Simulation summary

Bi3V6Sb (R3m, No. 160); SCAN (remark: doubtful: it includes the strain energy of another functional's geometry); mixing energy relative to V3Sb2 and V3Bi2 in the R-3m structure 15.20 meV/atom